crystal & symmetry & system & functional & remark & ΔE$_f$ [eV] \\
\hline
Hf$_3$Co$_2$NiSi$_3$ & P3m1, trigonal & neutral missing Hf atom (V$_{\mathrm{Hf}}$) (next to 3 Co, 1 Ni and 6 Si), pure-element reservoirs, 36-atom supercell & PET-OMat-S (machine-learned potential) & - & 2.60 \\
Hf2Ta2C3N & Pmmm & neutral Ta-on-Hf antisite (next to 4 C and 2 N), 32-atom cell, from the pure elements & HSE & doubtful: it includes the strain energy of another functional's geometry & 1.24 \\
Ta$_2$Mn$_3$Ge & R$\bar{3}$m, rhombohedral & neutral missing Mn atom (V$_{\mathrm{Mn}}$), pure-element reservoirs, 24-atom supercell & HSE & doubtful: it includes the strain energy of another functional's geometry & 0.84 \\
Ca$_2$Pt$_7$ZnP$_3$ & I$\bar{4}$m2, tetragonal & neutral missing Pt atom (V$_{\mathrm{Pt}}$) (site 1 of 4), pure-element reservoirs, 26-atom supercell & PET-OMAD-S (machine-learned potential) & - & 1.26 \\
Sr$_2$GeTe$_4$ & Ama2, orthorhombic & neutral missing Te atom (V$_{\mathrm{Te}}$) (site 1 of 3), pure-element reservoirs, 28-atom supercell & GGA-PBEsol & - & 1.07 \\
In$_2$Ga$_2$S$_5$Se & C2, monoclinic & neutral missing S atom (V$_{\mathrm{S}}$) (site 2 of 3), pure-element reservoirs, 30-atom supercell & r2SCAN+D3(BJ) & doubtful: this method may have relaxed the cell to another structure than the given one & 3.29 \\
SnGe$_2$Te$_3$ & P3m1, trigonal & neutral missing Ge atom (V$_{\mathrm{Ge}}$) (site 2 of 2), pure-element reservoirs, 24-atom supercell & rVV10 & doubtful & 0.77 \\
ZrNi$_4$Cu & F$\bar{4}$3m, cubic & neutral Cu-on-Zr antisite defect (Cu$_{\mathrm{Zr}}$), pure-element reservoirs, 24-atom supercell & BLYP & doubtful: it includes the strain energy of another functional's geometry & 3.10 \\
Ba$_2$Au$_3$Sn$_4$Ge & P$\bar{4}$m2, tetragonal & neutral missing Au atom (V$_{\mathrm{Au}}$) (5-fold site), pure-element reservoirs, 30-atom supercell & r²SCAN & - & 1.43 \\
NiN2S2 & C2/m & neutral N vacancy, 35-atom cell, from the pure elements & PET-OMat-S (machine-learned potential) & doubtful: it includes the strain energy of another functional's geometry & 2.24 \\
Ba2Mg4Sn3Sb & P-4m2 & neutral Ba interstitial, 30-atom cell, from the pure elements & HSE & doubtful: it includes the strain energy of another functional's geometry & 2.88 \\
CdZn$_6$Te$_7$ & R3m, rhombohedral & neutral missing Te atom (V$_{\mathrm{Te}}$) (site 5 of 7), pure-element reservoirs, 42-atom supercell & HSE & - & 3.30 \\
BaSrMg4 & F-43m & neutral H interstitial, 24-atom cell, from the pure elements & HSE & doubtful: it includes the strain energy of another functional's geometry & -0.37 \\
MgSnIn$_4$Se$_8$ & R3m, rhombohedral & neutral Mg-on-In antisite defect (Mg$_{\mathrm{In}}$) (4-fold site), pure-element reservoirs, 28-atom supercell & r²SCAN & - & -1.71 \\
Ca2AuAg & Fm-3m & neutral Au vacancy, 32-atom cell, from the pure elements & r2SCAN+SOC & - & 1.84 \\
ScPd2In2 & P-3m1 & neutral In vacancy, 30-atom cell, from the pure elements & mBEEF & doubtful: it includes the strain energy of another functional's geometry & 2.43 \\